β-Si3N4 (0001) surface with NH2 and NH densities of 6.0 and 6.0 nm⁻², respectively, reaction N-H* + SiH(NMe2)3 → N-Si(NMe2)3* + H2 (first ligand exchange), lateral cell area of 1.50 nm²
functional: transition-state theory on rev-vdW-DF2//r²SCAN+rVV10
remark: r2SCAN+rVV10 missed its lab check on barriers
log10 of the rate constant of crossing the barrier in s⁻¹ (from the adsorbed state, 100 °C): -12.5
log10 of the rate constant of crossing the barrier in s⁻¹ (from the adsorbed state, 200 °C): -7.2
log10 of the rate constant of crossing the barrier in s⁻¹ (from the adsorbed state, 300 °C): -3.8
log10 of the rate constant of crossing the barrier in s⁻¹ (from the adsorbed state, 400 °C): -1.4

adsorbate-free Mo(110), W atom (bonded to 6 F, and to Mo of the surface) of intact adsorbed WF6, θ = 0.89 nm⁻²
functional: PBEsol ΔSCF on r²SCAN+rVV10 geometries
remark: its lab check passed, but had no case like this; partly dissociated, with a bond stretched by over 18%; its calibration, in a metal, may not carry over; at best metastable, as a reacted form is lower; less sure for a transition metal in a compound
core-level W 4f7/2 binding energy (from the Fermi level, calibrated to one measured line): 33.39 eV

P_i in amorphous WN, largest-void insertion with ionic relaxation, mean of the per-site values
functional: r²SCAN
remark: this method missed its lab check; a learned potential made the glass; the glass settled further at some sites; some hops don't start from their lowest state; other atoms move most in some hops; single hops understate the barrier to diffusion
barrier of the easiest single hop: 1.48 eV
solution energy at the easiest hop's saddle (against bulk P): 2.17 eV

freestanding Hf0.5Zr0.5O2 membrane with (010) faces and 6 cation layers, derived from the monoclinic P21/c polymorph, alternating planes of hafnium and zirconium, uptake of 1 H2O per 27 Å² cell on each face
functional: one-shot HSE06 on r²SCAN+rVV10 orbitals and geometries
remark: not checked against measurements; sensitive to the arrangement of H; the k-mesh can miss a band edge
ionisation energy (face with the higher vacuum level): 7.87 eV
ionisation energy (face with the lower vacuum level): 7.64 eV
electron affinity (face with the higher vacuum level): 2.22 eV
electron affinity (face with the lower vacuum level): 1.99 eV
calculated band gap (counting any surface states): 5.65 eV

NO adlayer on the Si-terminated NiSi2 (111) facet, lateral cell area: 1.15 nm²
functional: r²SCAN+rVV10//rev-vdW-DF2
remark: not checked against measurements; the surface itself rearranges; may be too high, as it was run without spin
mean adsorption energy per adsorbate (negative if bound) (0.9 per nm²): -1.42 eV
mean adsorption energy per adsorbate (negative if bound) (10.4 per nm²): -2.01 eV

intermediate of the proton-transfer (protolysis) reaction TiI4 + N2H4 → Ti(NH2NH)I3 + HI in the gas phase, S = 0, reacting bonds present: only the original H-N and the newly formed Ti-N
functional: PBE0-D3(BJ)//ωB97X-D3(BJ)
remark: not checked against measurements
enthalpy at 298 K relative to the separated reactants: -34.4 kJ/mol

gas-phase SH⁺ formation via e⁻ + SeCl(SH) → SeCl + SH⁺ + 2e⁻
functional: PBE0-D3(BJ)//ωB97X-D3(BJ)
remark: not checked against measurements
thermochemical threshold energy at 0 K: 12.79 eV

a-SiO2 slab with 4.1 surface OH per nm², reaction O-H* + SnCl4 → O-SnCl3* + HCl, 1.45 nm² surface unit cell, gas-phase pressure of 10 Pa
functional: transition-state theory on ωB97M-V//r²SCAN+rVV10
remark: r2SCAN+rVV10 missed its lab check on sticking probabilities; a lower path may exist; one patch of a glass that a learned potential made; the slab has a lower form
Arrhenius activation energy of the reaction from the adsorbed state (250 °C): 0.76 eV
log10 of the rate constant of the reaction from the adsorbed state in s⁻¹ (250 °C): 4.4
log10 of the reverse rate constant in s⁻¹ (250 °C): 10.3
log10 of the reaction probability per collision (250 °C): -5.7

gaseous SiF(NCO)⁻, doublet, anion of: fluoro(isocyanato)silicon
functional: ωB97X-D3(BJ)
Si-F distance: 1.682 Å
Si-N distance: 1.836 Å
F-Si-N angle: 96 degrees

H interstitial in amorphous In-Ga-Zn-O (In:Ga:Zn = 10:1:1), q = +1, hydroxyl, r(O–Zn) = 1.92 Å, r(O–In) = 2.07 Å, r(H···O) = 1.81 Å for the next-nearest O
functional: r²SCAN
remark: a learned potential made the glass; this method's wavenumbers just missed their lab check
harmonic O-H stretch wavenumber: 3364 cm-1
O-H bond length: 0.982 Å
Bader charge of H: 0.63 e

amorphous InGaZnO4 surface with OH at an areal density of 6.9 nm⁻², Cl atom (in Cl3Si; bonded to Si; one of 3 alike) of reacted SiCl4 (split into Cl3Si (on O) and Cl (on Ga)), θ = 0.86 nm⁻²
functional: r²SCAN ΔSCF on r²SCAN+rVV10 geometries
remark: not checked against measurements; one small patch, and a learned potential made the glass; the surface is metastable, as it has a lower form; other products may be lower
core-level Cl 2p3/2 binding-energy shift (relative to Cl bonded to Si in gaseous SiCl4): -1.48 eV
initial-state part of the Cl 2p3/2 shift (relative to Cl bonded to Si in gaseous SiCl4): -0.32 eV
final-state (screening) part of the Cl 2p3/2 shift (relative to Cl bonded to Si in gaseous SiCl4): -1.16 eV

addition reaction WOCl4 + NH3 → W(NH2)(OH)Cl4 in the gas phase
functional: transition-state theory with Eckart tunneling on CCSD(T)//ωB97X-D3(BJ)
remark: not checked against measurements; may be far slower at low pressure; its basis overbinds saddles with such heavy atoms, so the barrier is probably too low
log10 of the rate constant in cm³ molecule⁻¹ s⁻¹ (100 °C, high-pressure limit): -31.6
log10 of the rate constant in cm³ molecule⁻¹ s⁻¹ (200 °C, high-pressure limit): -27.8
log10 of the rate constant in cm³ molecule⁻¹ s⁻¹ (300 °C, high-pressure limit): -25.2
log10 of the rate constant in cm³ molecule⁻¹ s⁻¹ (400 °C, high-pressure limit): -23.4

CNH adsorbed on the Ni (111) facet
functional: r²SCAN+rVV10//rev-vdW-DF2
remark: the same calculation in rev-vdW-DF2 missed its lab check
formation energy (against CH4(g), NH3(g) and H2(g)): 1.95 eV

In-doped Si (Fd-3m, 3.12 at.% substitutional In, 1.5×10²¹ cm⁻³), neutral dopants on a regular lattice, r2SCAN cell of the dopant-free crystal, SOC off
functional: TASK on r²SCAN geometries
remark: the same calculation in HSE06 missed its lab check
optical effective mass (undoped host with as many holes in rigid bands): 0.362 m_e
unscreened plasma energy (undoped host with as many holes in rigid bands): 2.43 eV

diamond (carbon), substitutional Se atom, uncharged
functional: r²SCAN + T-matrix and Boltzmann transport
remark: this method missed its lab check
lattice thermal conductivity at 300 K (1e17 defects/cm³): 2300 W/(m K)
lattice thermal conductivity at 300 K (1e18 defects/cm³): 2040 W/(m K)
lattice thermal conductivity at 300 K (1e19 defects/cm³): 1200 W/(m K)
lattice thermal conductivity at 300 K (1e20 defects/cm³): 356 W/(m K)

subsurface interstitial B under the Co/Si-terminated CoSi(100) surface, 1.3 B atoms/nm², most stable site 2.15 to 4.3 Å deep
functional: rev-vdW-DF2
remark: this method missed its lab check on pure metals; metastable, as a structure with a displaced host atom lies lower; reference state: run without spin, though it may be magnetic
energy relative to B on the surface: 1.08 eV

the gas-phase abstraction Ru(cymene)(chd) + H → Ru(cyclo[C(CH(CH3)2)CHCHC(CH2)CHCH])(chd) + H2, chd: 1,3-cyclohexadiene, cymene: p-cymene
functional: ωB97X-D3(BJ)
reaction entropy at 298 K and 1 bar: 18.1 J/(mol K)
zero-point contribution to the reaction enthalpy: -9.5 kJ/mol

aluminium nitride, N antisite on the Al site, charge -2, spin 1, about Cs symmetry, nucleus: Al with 4 N at 1.88 to 1.90 Å, 5.41 Å from the atom with the most spin, mean of 2 alike
functional: HSE06
remark: the sign means little, as η is near 1
quadrupole coupling eQVzz/h of ²⁷Al: -2.55 MHz
field-gradient asymmetry η: 0.97

amorphous indium gallium zinc oxide with an atomic ratio of In:Ga:Zn = 5:1:6, Ga atom (bonded to 4 O at 1.81 to 1.88 Å), melt-quench model no. 2, without defects
functional: LAK on r²SCAN geometries
remark: such values missed their lab check; a learned potential made the glass
quadrupole coupling C_Q of ⁷¹Ga: -23.0 MHz

ion-pair production in the gas phase (e + GeH3(NH2) → GeH2(NH2)⁺ + H⁻ + e)
functional: PBE0-D3(BJ)//ωB97X-D3(BJ)
remark: not checked against measurements
thermochemical threshold energy at 0 K: 9.59 eV

polar Pca2₁ ZrO2 containing Ca on 3.12% of cation sites together with compensating O-site vacancies on 1.56% of O sites, single-domain (001) epitaxial film at -1% in-plane biaxial strain, single Zr31CaO63 SQS, 1 ∥ long axis, 3 ∥ polarization defined relative to the fluorite phase
functional: r²SCAN
remark: not checked against measurements
elastic constant C44: 83 GPa
elastic constant C55: 82 GPa
elastic constant C66: 119 GPa

the gas-phase ligand exchange ZrF4 + SiH3N(CH3)2 → Zr(N(CH3)2)F3 + SiH3F
functional: PW6B95-D3(BJ)//ωB97X-D3(BJ)
remark: not checked against measurements
reaction enthalpy at 298 K: 19.2 kJ/mol

gaseous (CH3)2NCH2CHCH3
functional: ωB97M-V//ωB97X-D3(BJ)
remark: not checked against measurements
adiabatic ionization energy (the cation is rearranged): 4.78 eV

the gas-phase dissociation Al(MeCp)Me2⁺ → AlMe2 + MeCp⁺
functional: ωB97M-V//ωB97X-D3(BJ)
remark: not checked against measurements; a ground state's spin is unsure
dissociation energy at 0 K: 3.83 eV

cobalt monoaluminide in Pm-3m, No. 221, S bound to the Al vacancy
functional: RPBE on rescaled r²SCAN geometries
remark: not checked against measurements; run without spin, though r2SCAN would give the crystal moments; the small cell strains the interstitial, raising its energy
log10 of the vacancies per host atom needed to trap half of the S (100 °C): -67.4
log10 of the vacancies per host atom needed to trap half of the S (400 °C): -37.5
log10 of the vacancies per host atom needed to trap half of the S (800 °C): -23.6

Si-doped tetragonal ZrO2 (P42/nmc) with 6.25% of the cation sites substituted, lattice-matched to the polar phase's (111) plane under -1% biaxial strain, own minimum-energy orientation, cation disorder from a single Zr30Si2O64 SQS
functional: r²SCAN+rVV10
remark: this method missed its lab check; the tetragonal cell is distorted, and is tetragonal only on average; functionals disagree widely
mean static permittivity (at fixed strain): 65.1
static permittivity normal to the film (at fixed strain, with its fourfold axis at about 55° to the film's normal): 81.4
lowest principal static permittivity (at fixed strain): 19.6
middle principal static permittivity (at fixed strain): 45.0
highest principal static permittivity (at fixed strain): 130.6

polar Pca2₁ Hf0.5Zr0.5O2 containing In on 12.5% of cation sites together with compensating O-site vacancies on 3.12% of O sites, σ = 0, single SQS configuration, Hf14Zr14In4O62
functional: r²SCAN+rVV10
remark: not checked against measurements
mean optical permittivity: 4.80

m-hafnium(IV) oxide, Si at the Hf position, ground-state structure at each charge state q
functional: r²SCAN
remark: not checked against measurements
relaxation volume (charge -1, Fermi level at the valence band top): 5.2 Å³
relaxation volume (charge -1, Fermi level at the conduction band bottom): 4.3 Å³

Mg2Cu3Si in P6_3/mmc, No. 194, after r2SCAN structural relaxation
functional: HSE06
mean Fermi velocity: 10.1 ×10⁵ m/s

AlMe2Cl adsorbed on bare α-Al2O3(1-102), coverage 0.82 per nm², intact
functional: r²SCAN+rVV10
remark: not checked against measurements
adsorption energy (against half a free [AlMe2Cl]2 molecule): -2.36 eV

Zr3O in R-3c, No. 167, after r2SCAN structural relaxation
functional: r²SCAN
product ρλ of resistivity and mean free path (constant mean free path, along a): 49.7 ×10⁻¹⁶ Ω m²
product ρλ of resistivity and mean free path (constant mean free path, along c): 20.8 ×10⁻¹⁶ Ω m²
product ρλ of resistivity and mean free path (constant mean free path, from the conductivity's mean over directions): 34.0 ×10⁻¹⁶ Ω m²

Ga2O3 in the amorphous phase, O atom (bonded to 3 Ga; 2.94 Å from the defect) at an O vacancy holding one H (charge -1; as H on metal; the missing O was bonded to 3 Ga; nearest metals Ga at 1.5 Å, Ga at 1.7 Å, Ga at 2.2 Å, Ga at 2.9 Å and Ga at 3.4 Å)
functional: LAK on r²SCAN geometries
remark: such values missed their lab check; a learned potential made the glass; metals trap two of the electrons, and in HSE06 such forms are almost never as stable as charge +1; includes a lasting rearrangement of the glass
quadrupole coupling C_Q of ¹⁷O: 5.22 MHz